Computed values

Task: estimate the r2SCAN+rVV10 result for ordered Cs0.5Rb0.5Po2 (space group P4/mmm, no. 123).
Answer: ħω_p 6.54 eV, √⟨v_F²⟩ 15.5 ×10⁵ m/s, ρλ 19.1 ×10⁻¹⁶ Ω m², lowest plasma frequency ωp 0.47 eV, highest plasma frequency ωp in any direction 8.01 eV and ρ0λ along the best axis 12.9 ×10⁻¹⁶ Ω m²

Task: estimate the DFT (r2SCAN) result for Ti5Ta5P6 (space group Amm2).
Answer: ħω_p 1.90 eV, √⟨v_F²⟩ 1.85 ×10⁵ m/s, ρλ 28.1 ×10⁻¹⁶ Ω m², lowest plasma frequency ωp 1.74 eV, highest plasma frequency ωp in any direction 2.13 eV and ρ0λ along the best axis 22.6 ×10⁻¹⁶ Ω m²

Task: estimate the DFT (r2SCAN) result for Zr4SnC2 (space group Cmcm).
Answer: ħω_p 3.25 eV, √⟨v_F²⟩ 4.25 ×10⁵ m/s, ρλ 20.7 ×10⁻¹⁶ Ω m², lowest plasma frequency ωp 2.52 eV, highest plasma frequency ωp in any direction 4.28 eV and ρ0λ along the best axis 12.1 ×10⁻¹⁶ Ω m²

Task: estimate the DFT (r2SCAN) result for YHf2Pt2 (space group I4/mmm).
Answer: ħω_p 4.02 eV, √⟨v_F²⟩ 4.65 ×10⁵ m/s, ρλ 14.9 ×10⁻¹⁶ Ω m², lowest plasma frequency ωp 3.82 eV, highest plasma frequency ωp in any direction 4.38 eV and ρ0λ along the best axis 12.3 ×10⁻¹⁶ Ω m²

Task: estimate the DFT (r2SCAN) result for La3ZnGe (space group P-1, no. 2).
Answer: ħω_p 1.83 eV, √⟨v_F²⟩ 2.25 ×10⁵ m/s, ρλ 36.1 ×10⁻¹⁶ Ω m², lowest plasma frequency ωp 1.27 eV, highest plasma frequency ωp in any direction 2.12 eV and ρ0λ along the best axis 28.8 ×10⁻¹⁶ Ω m²

Q: What does DFT (r2SCAN) give for Ba3Pd2Ag2Zn4 (space group P-3m1, no. 164)?
A: The ħω_p is 3.81 eV, the √⟨v_F²⟩ is 6.31 ×10⁵ m/s, the ρλ is 23.1 ×10⁻¹⁶ Ω m², the lowest plasma frequency ωp is 2.80 eV, the highest plasma frequency ωp in any direction is 4.23 eV and the ρ0λ along the best axis is 18.7 ×10⁻¹⁶ Ω m².

Task: estimate the DFT (r2SCAN) result for CsBa(CO3)2 (space group C2/c, no. 15).
Answer: ħω_p 0.58 eV, √⟨v_F²⟩ 0.63 ×10⁵ m/s, ρλ 102 ×10⁻¹⁶ Ω m², lowest plasma frequency ωp 0.44 eV, highest plasma frequency ωp in any direction 0.66 eV and ρ0λ along the best axis 76.5 ×10⁻¹⁶ Ω m²

Task: estimate the DFT (r2SCAN) result for Ca2TiIrO6 (space group P2_1/c, no. 14).
Answer: ħω_p 1.66 eV, √⟨v_F²⟩ 1.77 ×10⁵ m/s, ρλ 33.7 ×10⁻¹⁶ Ω m², lowest plasma frequency ωp 1.55 eV, highest plasma frequency ωp in any direction 1.79 eV and ρ0λ along the best axis 29.8 ×10⁻¹⁶ Ω m²

Task: estimate the DFT (r2SCAN) result for CaPtAl9 (space group P63/mmc).
Answer: ħω_p 4.25 eV, √⟨v_F²⟩ 6.74 ×10⁵ m/s, ρλ 19.5 ×10⁻¹⁶ Ω m², lowest plasma frequency ωp 4.02 eV, highest plasma frequency ωp in any direction 4.36 eV and ρ0λ along the best axis 18.7 ×10⁻¹⁶ Ω m²

Q: What does DFT (r2SCAN) give for ordered BaMg2.5Zn1.5 (space group Ibam, no. 72)?
A: The ħω_p is 2.89 eV, the √⟨v_F²⟩ is 3.95 ×10⁵ m/s, the ρλ is 25.8 ×10⁻¹⁶ Ω m², the lowest plasma frequency ωp is 2.65 eV, the highest plasma frequency ωp in any direction is 3.24 eV and the ρ0λ along the best axis is 21.0 ×10⁻¹⁶ Ω m².

Q: What does DFT (r2SCAN) give for In12Sn3Bi (space group P4/mmm, no. 123)?
A: The ħω_p is 7.82 eV, the √⟨v_F²⟩ is 11.9 ×10⁵ m/s, the ρλ is 10.0 ×10⁻¹⁶ Ω m², the lowest plasma frequency ωp is 6.25 eV, the highest plasma frequency ωp in any direction is 8.50 eV and the ρ0λ along the best axis is 8.66 ×10⁻¹⁶ Ω m².

Q: What does DFT (r2SCAN) give for NiAs-type AlP (space group P63/mmc)?
A: The ħω_p is 3.10 eV, the √⟨v_F²⟩ is 7.81 ×10⁵ m/s, the ρλ is 43.9 ×10⁻¹⁶ Ω m², the lowest plasma frequency ωp is 2.75 eV, the highest plasma frequency ωp in any direction is 3.70 eV and the ρ0λ along the best axis is 31.3 ×10⁻¹⁶ Ω m².